Computed values

Q: What does PBEsol give for an Al adatom on Ir(110)?
A: The nearest-neighbor Ir distance at the saddle point of the minimum-barrier hop is 2.36 Å, the elevation above the unadsorbed surface's outermost atom at the activated state of the easiest hop is 1.24 Å, the q_Bader at the saddle point of the easiest hop is 1.54 e and the adatom spin moment magnitude (Hirshfeld) at the lowest-barrier hopping saddle point is 0.00 μB.